Simulation summary

With r²SCAN+rVV10, we obtain for monoclinic PbBi2NiO6 (space group P2_1/c) a ΔHf of -1.19 eV atom⁻¹.
Calculations on α-Ga4GeO8 with HSE yield a ΔHf of -1.90 eV atom⁻¹.
With r²SCAN, we obtain for tetragonal Li2SnN2 (space group I-42d) a ΔHf of -0.37 eV atom⁻¹.
With r²SCAN, we obtain for monoclinic Ag3SnAs7 (space group P2_1/m) a ΔHf of -0.01 eV atom⁻¹.
Calculations on monoclinic CsAsSe3 (space group P2_1) with r²SCAN+rVV10 yield a ΔHf of -0.62 eV atom⁻¹.
With r²SCAN, we obtain for LaPd3Sb2 (space group C2/m) a ΔHf of -0.88 eV atom⁻¹.
Calculations on DyPtBi (space group F-43m) with r²SCAN yield a ΔHf of -1.19 eV atom⁻¹.
Calculations on Heusler ScNi2Sn (space group Fm-3m) with r²SCAN+rVV10 yield a ΔHf of -0.56 eV atom⁻¹.
With r²SCAN, we obtain for Zr3SnO8 (space group I-42m) a ΔHf of -3.23 eV atom⁻¹.
Calculations on Nd4TiSn3O14 (space group R-3m) with r²SCAN yield a ΔHf of -2.97 eV atom⁻¹.
Calculations on tetragonal Y4Cu2AuSb8 (space group P-4m2) with r²SCAN+rVV10 yield a ΔHf of -0.76 eV atom⁻¹.
Calculations on tetragonal LiCuGa2Te4 (space group I-4) with r²SCAN+rVV10 yield a ΔHf of -0.51 eV atom⁻¹.